DFT results

Formula; Symmetry; Case; Functional; Result
ScCu2PS2; I4/mmm; -; DFT-PBEsol; average volume per atom 17.9 Å^3/atom
WC-type niobium(III) nitride; -; neutral native N interstitial (N_i), 54-atom simulation cell, Nb-rich chemical potentials; MACE-MPA-0 (machine-learned potential); E_f 5.69 eV